Computed values

AgSe<sub>3</sub> [P4/mmm] / DFT-PBEsol / volume 21 Å³/atom